Computed values

Q: What does r2SCAN give for cubic Nb3Mo (Fm-3m)?
A: The real part of the dielectric function at 633 nm is -2.7 and the imaginary part of the relative permittivity at 633 nm is 22.

Q: What does r2SCAN give for LaYZn2Ga2 (P3m1)?
A: The modulus of rigidity (G) is 54.1 GPa, the E-modulus is 130 GPa, the Poisson ratio is 0.20, the ρ is 6.39 g/cm^3, the incompressibility K is 72.2 GPa and the universal anisotropic index is 0.36.